First-principles data

Ge segregated at the Σ5 (310)[001] symmetric tilt grain boundary in fcc Cu (substituting for Cu 2.7 Å from the boundary plane, one solute atom per 0.81 nm²) was studied in DFT (r2SCAN) (remark: this method missed its lab check), where its E_seg relative to a substitutional site in bulk Cu (negative if bound) equals -0.09 eV.